First-principles data

GeSi2O6 (P212121)
functional: hybrid DFT (HSE06)
calculated least direct gap: 6.62 eV

Ge3SiO8 (P32, trigonal)
functional: hybrid DFT (HSE06)
calculated least direct gap: 5.77 eV
calculated band gap with spin-orbit coupling: 5.74 eV

Tl4CdNb2O8 (P-4, tetragonal)
functional: hybrid DFT (HSE06)
calculated least direct gap: 2.93 eV
calculated band gap with spin-orbit coupling: 2.62 eV
density: 5.53 g/cm³
energy above competing phases: 40 meV/atom

AgSbSe (Pnma, orthorhombic)
functional: hybrid DFT (HSE06)
calculated least direct gap: 0.63 eV